Simulation summary

Q: What does r2SCAN meta-GGA give for AsSO5 in P-1?
A: The elastic constant (C24) is 6.5 GPa, the elastic constant (C25) is 5.7 GPa, the elastic constant (C26) is 10.0 GPa, the elastic constant (C34) is -21.0 GPa, the elastic constant (C35) is -29.0 GPa and the elastic constant (C36) is 11.2 GPa.

Q: What does r2SCAN meta-GGA give for Pb3(SeO3)2I2 in C2/c?
A: The elastic constant (C11) is 67.6 GPa, the elastic constant (C12) is 21.8 GPa, the elastic constant (C13) is 12.6 GPa, the elastic constant (C22) is 41.8 GPa, the elastic constant (C23) is 8.7 GPa and the elastic constant (C33) is 27.6 GPa.

Q: What does r2SCAN meta-GGA give for ZnAgCa2N in P21/m, #11?
A: The elastic constant (C11) is 71.2 GPa, the elastic constant (C12) is 39.4 GPa, the elastic constant (C13) is 48.5 GPa, the elastic constant (C22) is 78.7 GPa, the elastic constant (C23) is 35.3 GPa and the elastic constant (C33) is 73.4 GPa.

Task: estimate the r2SCAN meta-GGA result for MgAg3Zn3 in P63/m.
Answer: elastic constant (C11) 118 GPa, elastic constant (C12) 81.1 GPa, elastic constant (C13) 73.5 GPa, elastic constant (C33) 139 GPa and elastic constant (C44) 32.1 GPa

Task: estimate the r2SCAN meta-GGA result for SnInPt in F-43m, #216.
Answer: elastic constant (C11) 154 GPa, elastic constant (C12) 85.8 GPa and elastic constant (C44) 33.6 GPa

Task: estimate the r2SCAN meta-GGA result for Ti5SnSi2 in I4/mcm.
Answer: elastic constant (C11) 268 GPa, elastic constant (C12) 56.5 GPa, elastic constant (C13) 80.9 GPa, elastic constant (C33) 167 GPa, elastic constant (C44) 70.6 GPa and elastic constant (C66) 75.9 GPa

Q: What does r2SCAN meta-GGA give for IrCr4W in F-43m, #216?
A: The elastic constant (C11) is 364 GPa, the elastic constant (C12) is 236 GPa and the elastic constant (C44) is 154 GPa.

Task: estimate the r2SCAN meta-GGA result for Zn4Ir in C2/c, #15.
Answer: elastic constant (C46) -2.9 GPa

Task: estimate the r2SCAN meta-GGA result for CsCl-type HgLa in Pm-3m, #221.
Answer: elastic constant (C11) 71.3 GPa, elastic constant (C12) 48.1 GPa and elastic constant (C44) 23.0 GPa

Q: What does r2SCAN meta-GGA give for SnNb14Ta in P4/mmm, #123?
A: The elastic constant (C11) is 247 GPa, the elastic constant (C12) is 135 GPa, the elastic constant (C13) is 133 GPa, the elastic constant (C33) is 250 GPa, the elastic constant (C44) is 27.9 GPa and the elastic constant (C66) is 34.7 GPa.

Task: estimate the r2SCAN meta-GGA result for NaH3Se2O6 in P21/c, #14.
Answer: elastic constant (C44) 18.7 GPa, elastic constant (C55) 21.7 GPa, elastic constant (C66) 12.7 GPa, elastic constant (C15) 0.7 GPa, elastic constant (C25) -3.2 GPa and elastic constant (C35) -6.8 GPa

Task: estimate the r²SCAN+rVV10 result for LiGaN4H8 in P21, #4.
Answer: elastic constant (C44) 11.5 GPa, elastic constant (C55) 7.1 GPa, elastic constant (C66) 12.6 GPa, elastic constant (C15) 4.9 GPa, elastic constant (C25) -0.3 GPa and elastic constant (C35) -0.7 GPa

Task: estimate the r²SCAN+rVV10 result for C12H16Cu3N16O2 in C2/m, #12.
Answer: elastic constant (C44) 28.6 GPa, elastic constant (C55) 12.2 GPa, elastic constant (C66) 13.0 GPa, elastic constant (C15) 7.8 GPa, elastic constant (C25) 7.0 GPa and elastic constant (C35) 3.3 GPa

Task: estimate the r2SCAN meta-GGA result for Sr3O2(PO4) in Cmc21.
Answer: elastic constant (C44) 38.1 GPa, elastic constant (C55) 40.4 GPa and elastic constant (C66) 15.8 GPa

Task: estimate the r2SCAN meta-GGA result for NiTa3B3 in Cmcm, #63.
Answer: elastic constant (C44) 194 GPa, elastic constant (C55) 227 GPa and elastic constant (C66) 234 GPa

Q: What does r²SCAN+U give for Fe2Cs8O7 in P21/c, #14?
A: The elastic constant (C46) is -1.2 GPa.

Task: estimate the r2SCAN meta-GGA result for Cu5Ni5La2 in Pmmm, #47.
Answer: elastic constant (C44) 47.3 GPa, elastic constant (C55) 64.5 GPa and elastic constant (C66) 53.2 GPa

Task: estimate the r²SCAN+rVV10 result for Bi2Y4AsS in P2/m, #10.
Answer: elastic constant (C11) 128 GPa, elastic constant (C12) 36.4 GPa, elastic constant (C13) 52.0 GPa, elastic constant (C22) 129 GPa, elastic constant (C23) 52.5 GPa and elastic constant (C33) 119 GPa

Q: What does r2SCAN meta-GGA give for V11Ge8 in Pnma, #62?
A: The elastic constant (C11) is 267 GPa, the elastic constant (C12) is 46.5 GPa, the elastic constant (C13) is 74.6 GPa, the elastic constant (C22) is 278 GPa, the elastic constant (C23) is 41.5 GPa and the elastic constant (C33) is 292 GPa.

Task: estimate the r2SCAN meta-GGA result for Al14GaMg in Amm2, #38.
Answer: elastic constant (C11) 128 GPa, elastic constant (C12) 55.1 GPa, elastic constant (C13) 57.0 GPa, elastic constant (C22) 139 GPa, elastic constant (C23) 59.8 GPa and elastic constant (C33) 131 GPa

Q: What does r2SCAN meta-GGA give for Mg7Cu2O9 in P-1, #2?
A: The elastic constant (C11) is 301 GPa, the elastic constant (C12) is 78.8 GPa, the elastic constant (C13) is 95.0 GPa, the elastic constant (C22) is 346 GPa, the elastic constant (C23) is 85.2 GPa and the elastic constant (C33) is 344 GPa.

Task: estimate the r2SCAN meta-GGA result for Pt3PdSi4 in Pm, #6.
Answer: elastic constant (C46) 7.4 GPa

Q: What does r2SCAN meta-GGA give for BeBaSiO4 in Cm, #8?
A: The elastic constant (C46) is -18.8 GPa.

Q: What does r²SCAN+rVV10 give for C11H12CoN2O4 in P-1, #2?
A: The elastic constant (C24) is -6.6 GPa, the elastic constant (C25) is 0.8 GPa, the elastic constant (C26) is 3.9 GPa, the elastic constant (C34) is -4.1 GPa, the elastic constant (C35) is 4.9 GPa and the elastic constant (C36) is -0.2 GPa.

Q: What does r2SCAN meta-GGA give for Pd8In2Se in P4/mmm?
A: The elastic constant (C11) is 201 GPa, the elastic constant (C12) is 127 GPa, the elastic constant (C13) is 128 GPa, the elastic constant (C33) is 200 GPa, the elastic constant (C44) is 66.0 GPa and the elastic constant (C66) is 61.4 GPa.

Q: What does r2SCAN meta-GGA give for Y5CaS6 in C2/m, #12?
A: The elastic constant (C46) is 31.4 GPa.

Q: What does r2SCAN meta-GGA give for CuPdSnS4 in Imma?
A: The elastic constant (C11) is 132 GPa, the elastic constant (C12) is 51.7 GPa, the elastic constant (C13) is 74.5 GPa, the elastic constant (C22) is 155 GPa, the elastic constant (C23) is 69.6 GPa and the elastic constant (C33) is 129 GPa.

Q: What does r2SCAN meta-GGA give for Pd2Gd3 in P21/c, #14?
A: The elastic constant (C11) is 85.8 GPa, the elastic constant (C12) is 59.8 GPa, the elastic constant (C13) is 61.9 GPa, the elastic constant (C22) is 85.2 GPa, the elastic constant (C23) is 71.0 GPa and the elastic constant (C33) is 101 GPa.

Q: What does r2SCAN meta-GGA give for VPd5Pt4 in C2/m?
A: The elastic constant (C46) is -18.5 GPa.

Q: What does r2SCAN meta-GGA give for ZrPtAl in P-62m?
A: The elastic constant (C11) is 233 GPa, the elastic constant (C12) is 103 GPa, the elastic constant (C13) is 156 GPa, the elastic constant (C33) is 198 GPa and the elastic constant (C44) is 84.4 GPa.

Task: estimate the r2SCAN meta-GGA result for TiScS in P4/nmm, #129.
Answer: elastic constant (C11) 169 GPa, elastic constant (C12) 98.5 GPa, elastic constant (C13) 48.9 GPa, elastic constant (C33) 183 GPa, elastic constant (C44) 67.0 GPa and elastic constant (C66) 108 GPa

Task: estimate the r2SCAN meta-GGA result for Zn2Pt2ScCa in P-3m1, #164.
Answer: elastic constant (C11) 147 GPa, elastic constant (C12) 117 GPa, elastic constant (C13) 51.2 GPa, elastic constant (C33) 78.5 GPa, elastic constant (C44) 25.1 GPa and elastic constant (C14) 1.4 GPa